First-principles data

1. Ca2HfIr3 [P6_3/mmc, No. 194], W substituting for Hf, 25% W: LAK D(E) averaged from about 0.4 eV below to about 0.4 eV above EF 0.598 states/eV per atom
2. ordered BaPt3Sn0.5Ge0.5 [C2/m, No. 12], neutral Pt vacancy (site 1 of 2), 30-atom cell: r2SCAN meta-GGA D(E) averaged from about 0.4 eV below to about 0.4 eV above EF 0.352 states/eV per atom
3. As3GaIr4La2 [P-4m2, No. 115], neutral La vacancy, 30-atom cell: r2SCAN meta-GGA D(E) averaged from about 0.4 eV below to about 0.4 eV above EF 0.489 states/eV per atom
4. C7Hf3Ta4 [P-1, No. 2], Sc substituting for Hf (site 2 of 2), 1 in 6: HSE06 hybrid DFT D(E) averaged from about 0.4 eV below to about 0.4 eV above EF 0.216 states/eV per atom
5. Al2CaPt [R3m, No. 160], Na substituting for Ca, 1 in 8: r2SCAN+D3(BJ) (remark: doubtful) D(E) averaged from about 0.4 eV below to about 0.4 eV above EF 0.359 states/eV per atom
6. As3Nb4P3Ta2 [P1, No. 1], Zr substituting for Nb (site 3 of 4), 1 in 16: BLYP D(E) averaged from about 0.4 eV below to about 0.4 eV above EF 0.356 states/eV per atom
7. BaGa2Mg5 [Immm, No. 71], neutral Mg vacancy (9-fold site), 32-atom cell: mTASK D(E) averaged from about 0.4 eV below to about 0.4 eV above EF 0.360 states/eV per atom
8. SrMg2Rh2 [I4/mmm]: DFT (PBEsol) D(E) averaged from about 0.4 eV below to about 0.4 eV above EF 0.525 states/eV per atom, Voigt–Reuss–Hill shear modulus 28.18 GPa, E_Hill 74.60 GPa, C11 107.8 GPa, C12 32.91 GPa, C13 62.20 GPa
9. AgCo2S4 [I4_1/amd, No. 141]: DFT (PBEsol) D(E) averaged from about 0.4 eV below to about 0.4 eV above EF 0.529 states/eV per atom
10. Fe8GaGe2Sn5 [I4/mmm, No. 139]: r2SCAN meta-GGA D(E) averaged from about 0.4 eV below to about 0.4 eV above EF 0.462 states/eV per atom
11. La2MgPt3Sn4 [C222, No. 21], Zn substituting for Sn (site 3 of 3), 1 in 12: DFT (PBEsol) D(E) averaged from about 0.4 eV below to about 0.4 eV above EF 0.473 states/eV per atom
12. CdS2Sn [P4/mmm, No. 123]: HSE06 hybrid DFT D(E) averaged from about 0.4 eV below to about 0.4 eV above EF 0.112 states/eV per atom
13. Fe2Nb8PdSb4 [C2, No. 5], Hf substituting for Nb, 1 in 16: DFT (PBEsol) D(E) averaged from about 0.4 eV below to about 0.4 eV above EF 0.789 states/eV per atom
14. Co2P2Y [P-3m1, No. 164], neutral Co vacancy, 30-atom cell: HISS D(E) averaged from about 0.4 eV below to about 0.4 eV above EF 0.420 states/eV per atom
15. A15 Nb3Si [Pm-3n, No. 223], Ge substituting for Si, 1 in 8: r2SCAN meta-GGA D(E) averaged from about 0.4 eV below to about 0.4 eV above EF 1.019 states/eV per atom
16. CGe3Si3Sn [Amm2, No. 38], In substituting for Si (4-fold site), 1 in 12: DFT (PBEsol) D(E) averaged from about 0.4 eV below to about 0.4 eV above EF 0.262 states/eV per atom
17. Ni2B [I4/mcm], In substituting for B, 1 in 8: r2SCAN-L D(E) averaged from about 0.4 eV below to about 0.4 eV above EF 0.725 states/eV per atom
18. F6KPdRb2 [I4/m, No. 87], neutral Rb vacancy, 30-atom cell: DFT (PBEsol) D(E) averaged from about 0.4 eV below to about 0.4 eV above EF 0.374 states/eV per atom
19. CoMnRuSn [F-43m, No. 216], neutral Co antisite on the Ru site, 32-atom cell: DFT-LDA D(E) averaged from about 0.4 eV below to about 0.4 eV above EF 0.738 states/eV per atom, DOS spin polarization near EF 61.42 %, net spin magnetisation per cell 33.49 μ_B, maximum local spin moment 3.087 μ_B
20. OsRuTa6 [P4/mmm, No. 123]: DFT (PBEsol) D(E) averaged from about 0.4 eV below to about 0.4 eV above EF 0.538 states/eV per atom, mixing enthalpy with respect to P4/mmm Ta3Ru and P4/mmm Ta3Os -2.274 meV/atom
21. Ga4La2NiPt3 [P-4m2, No. 115], neutral interstitial Ga, 30-atom cell: HSE06 hybrid DFT D(E) averaged from about 0.4 eV below to about 0.4 eV above EF 0.467 states/eV per atom
22. Al5Co [I4/mcm, No. 140], neutral interstitial Co, 24-atom cell: r2SCAN meta-GGA D(E) averaged from about 0.4 eV below to about 0.4 eV above EF 0.328 states/eV per atom
23. Y2Au4Zn5 [Fmmm]: DFT (PBEsol) D(E) averaged from about 0.4 eV below to about 0.4 eV above EF 0.353 states/eV per atom
24. ordered In3Se0.25S0.75 [R-3m, No. 166]: r2SCAN meta-GGA D(E) averaged from about 0.4 eV below to about 0.4 eV above EF 0.348 states/eV per atom, mixing enthalpy with respect to R-3m In3Se and R-3m In3S 2.629 meV/atom
25. Al3Ru6TaTi2 [P-3m1, No. 164]: DFT (PBEsol) D(E) averaged from about 0.4 eV below to about 0.4 eV above EF 0.706 states/eV per atom, Voigt–Reuss–Hill shear modulus 105.2 GPa, E_Hill 275.1 GPa, C11 380.8 GPa, C12 167.6 GPa, C13 166.0 GPa
26. Al2Ca3Ga4 [C2/m, No. 12]: r2SCAN+SOC D(E) averaged from about 0.4 eV below to about 0.4 eV above EF 0.358 states/eV per atom
27. Ta2WMo [Fm-3m], V substituting for Mo, 1 in 8: MS1 D(E) averaged from about 0.4 eV below to about 0.4 eV above EF 0.799 states/eV per atom
28. Mo5CuAl2 [P-4m2]: r2SCAN meta-GGA D(E) averaged from about 0.4 eV below to about 0.4 eV above EF 0.580 states/eV per atom
29. D022 Al3Ti, Co substituting for Al (site 1 of 2), 1 in 27: DFT (PBEsol) D(E) averaged from about 0.4 eV below to about 0.4 eV above EF 0.574 states/eV per atom, DOS spin polarization near EF -5.60 %, net spin magnetisation per cell 2.299 μ_B, maximum local spin moment 1.514 μ_B
30. Hf2TiNi4Ge4 [Immm], neutral Ni-on-Ge antisite (9-fold site), 33-atom cell: DFT (PBEsol) D(E) averaged from about 0.4 eV below to about 0.4 eV above EF 0.556 states/eV per atom
31. Mg7Sc [I4/mmm]: AM05 D(E) averaged from about 0.4 eV below to about 0.4 eV above EF 0.559 states/eV per atom
32. Cu3Pd7 [C2/m, No. 12], neutral Pd vacancy (site 2 of 4), 30-atom cell: HSE06 hybrid DFT D(E) averaged from about 0.4 eV below to about 0.4 eV above EF 0.605 states/eV per atom